{"formula": "3R β-CuCNS", "case": "Ti atom occupying a Cu lattice site, on 1 of 16 sublattice sites", "xc": "PBEsol", "substitution energy E_sub [eV]": 0.83}
{"formula": "monoclinic ordered MoVS2.5Te1.5", "sg": "Cm", "case": "Sb atom occupying a Te lattice site (site 3 of 3), on 1 of 6 sublattice sites", "xc": "vdW-DF2", "remark": "doubtful: it includes the strain energy of another functional's geometry", "substitution energy E_sub [eV]": 0.45}
{"formula": "tetragonal HfNi2ZnAl4", "sg": "I4/mmm", "case": "Ti atom occupying a Hf lattice site, on 1 of 4 sublattice sites", "xc": "HSE06", "substitution energy E_sub [eV]": 0.15}
{"formula": "HgO", "sg": "P3221", "case": "Pb substituting for Hg, 1 in 12", "xc": "r2SCAN+rVV10", "remark": "doubtful", "substitution energy E_sub [eV]": -1.17}
{"formula": "monoclinic ZrSi2", "sg": "C2/c", "case": "Na atom occupying a Zr lattice site, on 1 of 10 sublattice sites", "xc": "PBEsol", "substitution energy E_sub [eV]": 3.67}
{"formula": "orthorhombic ordered Hg0.25Zn0.75Te", "sg": "Pmn21", "case": "S atom occupying a Te lattice site (site 1 of 3), on 1 of 16 sublattice sites", "xc": "r2SCAN+rVV10", "substitution energy E_sub [eV]": -0.48}
{"formula": "cubic Pd3In", "sg": "Pm-3m", "case": "Rh atom occupying a Pd lattice site, on 1 of 24 sublattice sites", "xc": "PBEsol", "substitution energy E_sub [eV]": 0.72}
{"formula": "tetragonal In2Ga2BAs5", "sg": "I-4m2", "case": "Bi atom occupying an As lattice site (next to 4 Ga), on 1 of 25 sublattice sites", "xc": "HSE06", "remark": "doubtful: it includes the strain energy of another functional's geometry", "substitution energy E_sub [eV]": 1.37}
{"formula": "tetragonal HfMoO4", "sg": "I41/amd", "case": "Sb atom occupying a Mo lattice site, on 1 of 4 sublattice sites", "xc": "HSE06", "remark": "doubtful: it includes the strain energy of another functional's geometry", "substitution energy E_sub [eV]": 2.99}
{"formula": "TiPt2S2Se4", "sg": "P-3m1", "case": "I substituting for Se (site 1 of 2), 1 in 16", "xc": "optB88-vdW", "remark": "doubtful: it includes the strain energy of another functional's geometry", "substitution energy E_sub [eV]": 0.50}
{"formula": "C15 TbAl2", "case": "Sn atom occupying an Al lattice site, on 1 of 16 sublattice sites", "xc": "PET-OMat-S (machine-learned potential)", "substitution energy E_sub [eV]": 0.22}
{"formula": "tetragonal Nb4O5", "sg": "P42/nmc", "case": "C atom occupying an O lattice site (site 2 of 2), on 1 of 20 sublattice sites", "xc": "r2SCAN", "substitution energy E_sub [eV]": 5.61}
{"formula": "In4BiTe2", "sg": "I41/amd", "case": "Sb substituting for Bi, 1 in 4", "xc": "MS0", "remark": "doubtful: it includes the strain energy of another functional's geometry", "substitution energy E_sub [eV]": -0.01}
{"formula": "monoclinic PtPdTe2Se2", "sg": "Pc", "case": "P atom occupying a Te lattice site (next to 1 Pd, 2 Pt and 1 Se), on 1 of 8 sublattice sites", "xc": "PET-OMAD-S (machine-learned potential)", "substitution energy E_sub [eV]": -0.08}
{"formula": "tetragonal NbRu3Si2", "sg": "P4/mmm", "case": "Mo atom occupying a Nb lattice site, on 1 of 4 sublattice sites", "xc": "r2SCAN", "substitution energy E_sub [eV]": 0.48}
{"formula": "tetragonal PtNi2Cu3Al6", "sg": "P4mm", "case": "Ag atom occupying a Ni lattice site (site 1 of 2), on 1 of 8 sublattice sites", "xc": "AM05", "remark": "doubtful: it includes the strain energy of another functional's geometry", "substitution energy E_sub [eV]": 1.60}
{"formula": "rhombohedral Zn7S4Te3", "sg": "R3m", "case": "Se atom occupying a Te lattice site (site 1 of 3), on 1 of 9 sublattice sites", "xc": "r2SCAN", "substitution energy E_sub [eV]": -0.84}
{"formula": "InSnI3", "sg": "Cmcm", "case": "Te substituting for I (site 2 of 2), 1 in 18", "xc": "PBEsol", "substitution energy E_sub [eV]": 1.38}
{"formula": "triclinic W2NCl8", "sg": "P-1", "case": "S atom occupying a Cl lattice site (site 4 of 4), on 1 of 24 sublattice sites", "xc": "rVV10", "substitution energy E_sub [eV]": 0.99}
{"formula": "rhombohedral Ti8C5", "sg": "R-3m", "case": "Si atom occupying a C lattice site (site 3 of 3), on 1 of 10 sublattice sites", "xc": "r2SCAN+D3(BJ)", "substitution energy E_sub [eV]": 3.97}
{"formula": "monoclinic PtNiCu2Al6", "sg": "Cm", "case": "Ir atom occupying a Pt lattice site, on 1 of 4 sublattice sites", "xc": "HSE06", "substitution energy E_sub [eV]": 0.00}
{"formula": "tetragonal La2CoPd3Ge4", "sg": "P4mm", "case": "Ca atom occupying a La lattice site (18-fold site), on 1 of 8 sublattice sites", "xc": "MACE-MPA-0 (machine-learned potential)", "substitution energy E_sub [eV]": 0.87}
{"formula": "tetragonal V3Ag2", "sg": "I4/mmm", "case": "Ti atom occupying a vanadium lattice site (8-fold site), on 1 of 15 sublattice sites", "xc": "r2SCAN+rVV10", "substitution energy E_sub [eV]": 0.38}
{"formula": "orthorhombic LaInOSe2", "sg": "Aem2", "case": "Lu atom occupying a La lattice site, on 1 of 8 sublattice sites", "xc": "PET-OMat-S+D3(BJ) (machine-learned potential)", "substitution energy E_sub [eV]": 0.37}
{"formula": "monoclinic TiHf2TaSe8", "sg": "C2/m", "case": "Te atom occupying a Se lattice site (next to 1 Hf and 2 Ta), on 1 of 24 sublattice sites", "xc": "TM", "remark": "doubtful: it includes the strain energy of another functional's geometry", "substitution energy E_sub [eV]": 0.75}
{"formula": "Ga4GeSb2Te", "sg": "I-42m", "case": "Bi substituting for Sb, 1 in 10", "xc": "r2SCAN+rVV10", "substitution energy E_sub [eV]": 0.51}
{"formula": "orthorhombic ordered CdS0.25Te0.75", "sg": "Pmm2", "case": "Br atom occupying a S lattice site, on 1 of 4 sublattice sites", "xc": "HSE06", "substitution energy E_sub [eV]": 0.81}
{"formula": "C15 TiCo2", "case": "Hf atom occupying a Co lattice site, on 1 of 16 sublattice sites", "xc": "PET-OMat-S (machine-learned potential)", "substitution energy E_sub [eV]": 0.97}
{"formula": "Sn2Mo2S7Te", "sg": "Cm", "case": "N substituting for S (site 4 of 5), 1 in 28", "xc": "PET-OMat-S (machine-learned potential)", "substitution energy E_sub [eV]": 1.18}
{"formula": "tetragonal Pd3Se4", "sg": "I41/amd", "case": "Te atom occupying a Se lattice site, on 1 of 16 sublattice sites", "xc": "SevenNet-l3i5 (machine-learned potential)", "substitution energy E_sub [eV]": -0.04}
{"formula": "monoclinic InAl2N2P", "sg": "Cm", "case": "O atom occupying a N lattice site (site 3 of 4), on 1 of 12 sublattice sites", "xc": "r2SCAN", "substitution energy E_sub [eV]": -1.27}
{"formula": "Ti2ZnN MAX phase", "case": "Ir atom occupying a Zn lattice site, on 1 of 8 sublattice sites", "xc": "PET-OMAD-S (machine-learned potential)", "substitution energy E_sub [eV]": -0.47}